r2SCAN meta-GGA gives Al4GaIr in I4_1/amd, no. 141 a spectral width of the hyperbolic regime of 0.00 eV and an absorptive part ε2 of the interband dielectric function averaged from 800 to 2500 nm of 30.